Simulation summary

PET-OMat-S (machine-learned potential) gives HgZnSSe (space group P3m1) a V/N of 25 Å³ per atom.